We ran r²SCAN on SrMgAu4Al2 (space group R-3m) and found that its interband contribution to ε_2 at 3 eV is 7.8 and its interband contribution to ε_2 at 5 eV is 4.1.
When Ba3GaSb (space group C2/m, No. 12) is calculated with r2SCAN+rVV10, the shear modulus μ is 10.3 GPa, the Young's modulus (Y) is 26.7 GPa, the Poisson's ratio ν is 0.30, the crystallographic density D_x is 4.91 g/cc, the modulus of hydrostatic compression is 21.2 GPa and the universal anisotropy is 0.97.
When C12H7BrN2O2S (space group P-1) is calculated with r2SCAN+rVV10, the absolute value of the nuclear quadrupole coupling constant of bromine is 599 MHz and the max. NQR freq. (Br) is 300 MHz.
When Ga2Ni9Ti (space group P4/mmm, No. 123) is calculated with r²SCAN, the resistivity × MFP, worst axis is 24.0 ×10⁻¹⁶ Ω m² and the spin polarisation of the current is 1 %.
We ran r²SCAN on Sc4Pt2Zn3 (space group P-3m1) (remark: metallic, and in good metals electrons carry most of the heat) and found that its B/G is 2.79, its longitudinal elastic wave velocity (v_l) is 4.34 km s⁻¹, its v_t is 2.13 km s⁻¹, its average sound velocity is 2.40 km s⁻¹, its θ_Debye is 272 K and its glass limit of κ_lat is 0.70 W/mK.
We ran r2SCAN + spin-orbit coupling on Li4CoCrO6 (space group C2) and found that its magneto-crystalline anisotropy energy density K_MCA is 0.12 MJ/m³, its MCA energy is 0.037 meV per magnetic atom and its magnetization due to electron spin is 0.36 T.
When Ru2Ta3V (space group Cmmm, No. 65) is calculated with r²SCAN, the Ta 5d projected DOS at the Fermi level (states/eV per Ta atom) is 0.28, the V 3d projected DOS at the Fermi level (states/eV per V atom) is 0.96 and the Ru 4d projected DOS at the Fermi level (states/eV per Ru atom) is 0.28.
When CaO2Y2 (space group I4/mmm, No. 139) is calculated with r2SCAN+rVV10, the Y 4d orbital occupancy per atom is 1.4, the Y 4d-band center vs. E_F (occupied states) is -4.16 eV, the O 2p orbital occupancy per atom is 4.9 and the O 2p-band center vs. E_F (occupied states) is -5.54 eV.
When Co2O6PaRb3 (space group C2/m, No. 12) is calculated with r2SCAN+U shifted to the HSE06 gap, the n(0) is 1.92, the high-frequency dielectric constant is 3.70, the n at 589 nm is 1.96, the Δn(λ → ∞) is 0.079, the double refraction for 589 nm light is 0.088 and the Abbe number is 35.
We ran HSE on Cs2GaCrF6 (space group Fm-3m) and found that its theoretical band gap E_g is 5.07 eV.
We ran r²SCAN on O12Os3Rb2Ti (space group C2, No. 5) and found that its distance between the nearest osmium and oxygen atoms is 1.79 angstrom, its distance between the nearest titanium and oxygen atoms is 1.83 angstrom and its distance between the nearest rubidium and oxygen atoms is 3.07 angstrom.
We ran r²SCAN on PdTiZn6 (space group Amm2, No. 38) and found that its absolute value of the nuclear quadrupole coupling constant of palladium is 31.6 MHz and its max. NQR freq. (Pd) is 9.19 MHz.
When AsRuTe (space group P21/c, No. 14) is calculated with r²SCAN, the rate of change of the band gap with pressure is 7.0 meV/GPa, the theoretical band gap volume deformation potential is -0.90 eV, the theoretical direct-gap volume deformation potential a_V is -0.80 eV and the modulus of hydrostatic compression is 130 GPa.
When Ga3Ir4La2Zn (space group P-4m2, No. 115) is calculated with r²SCAN, the volume-normalized absorption cross section of a small nanosphere in water (400–700 nm) is 13 μm²/μm³ and the volume-normalized absorption cross section of a small nanosphere in water (700–1350 nm) is 4.2 μm²/μm³.
We ran r²SCAN on Mg3IrPt2In3 (space group P-62m) and found that its ⟨q_Bader⟩(Mg) is 1.60 e, its ⟨q_Bader⟩(Ir) is -1.73 e, its ⟨q_Bader⟩(Pt) is -1.91 e and its ⟨q_Bader⟩(In) is 0.25 e.
We ran r²SCAN on B4CeIr4 (space group P42/n, No. 86) and found that its largest sphere-integrated spin magnetic moment is 0.84 Bohr magnetons.
We ran r²SCAN on Ca8LaPt6 (space group R-3, No. 148) and found that its E_f is -0.91 eV/atom.
We ran r²SCAN on Pd4PtY (space group C2/m, No. 12) and found that its elastic modulus c46 is -22.1 GPa.
When Co4TiZn (space group F-43m, No. 216) is calculated with r²SCAN, the E_f is -0.13 eV/atom.
We ran r²SCAN on La2ScPt3Sn4 (space group P-4m2) and found that its spectral reflectance R(λ) at 450 nm is 47 %, its spectral reflectance R(λ) at 550 nm is 46 %, its spectral reflectance R(λ) at 633 nm is 47 % and its spectral reflectance R(λ) at 650 nm is 48 %.
When Mg5AuIn4 (space group P4/mmm) is calculated with r²SCAN, the bulk modulus K is 51 GPa.
When SnYbZn (space group P63mc, No. 186) is calculated with r²SCAN, the L* (CIELAB colour) is 81, the a* coordinate in CIELAB color space is -7, the colour coordinate b* is -3 and the C*_ab is 8.
We ran r²SCAN on P5Ta2 (space group Pnma, No. 62) and found that its cell volume per atom is 15.9 Å³ per atom.
We ran r2SCAN+U on F8K2NpSr (space group Pmmm, No. 47) and found that its magnitude of m_s(Np) with SOC is 2.49 Bohr magnetons and its net spin moment with SOC is 2.88 μB per formula unit.